hybrid DFT (HSE06) gives a (10-10)-oriented surface of rhombohedral sodium nitride (NaN₃) in R-3m (10.5 Å film) an ionisation energy of 4.87 eV.

SevenNet-l3i5 (machine-learned potential) predicts that NiTi in I4/mmm has a formation energy of -0.40 eV per atom. In the lab, NiTi (phase not stated) shows a formation enthalpy of -15.9 kcal/mol (298 K).

hybrid DFT (HSE06) predicts that rhombohedral Pt₃Cu₄ intermetallic in R3m (remark: doubtful: it includes the strain energy of another functional's geometry) has a formation energy of -0.13 eV per atom.

DFT (r2SCAN) predicts that Hf on the Zr site in rhombohedral zirconium titanium vanadium nitride (Zr₂Ti₂VN₅) in R-3m (1 in 8) has a cell length a of 3.083 Å, a c-axis length of 37.65 Å and a mean dopant–neighbour distance over the 6 closest atoms of 2.221 Å.